Mo2W3Si10 (Fmmm), [100]–[001] shear strain: +1.2% by optB88-vdW -> theoretical band gap 0.0 eV
HfAl2SrO6 (R32) by HSE06@PBE -> theoretical band gap 5.6 eV
Zr2BiLiO6 (P4/mmm) by GGA-PBEsol -> theoretical band gap 1.7 eV
HfZrPb2O6 (P4mm), at a pressure of 7.5 GPa by GGA-PBEsol -> theoretical band gap 2.2 eV
SnSi4C5 (R3m) by PBE0+D3(BJ)-ATM -> theoretical band gap 2.6 eV
In3GaSe3S, sheet, -1.2% biaxial strain in its plane by GGA-PBE -> theoretical band gap 1.9 eV
CuFeLa4O8 (Cmmm) by GGA-PBEsol -> theoretical band gap 0.0 eV
Zr2BaO5 (C2/m) by GGA-PBEsol -> theoretical band gap 3.1 eV
NiCoMoSi6 (I4mm), +1.5% biaxial strain parallel to (001) by LDA -> theoretical band gap 0.0 eV
NiClI, two-dimensional (2D) nanosheet, -1.2% in-plane biaxial strain by GGA-PBEsol (remark: doubtful) -> theoretical band gap 0.0 eV
TiC (P63/mmc), at a pressure of 10 GPa by r²SCAN -> theoretical band gap 0.0 eV
TaLuO4 (P-4m2) by HSE06@PBE -> theoretical band gap 4.5 eV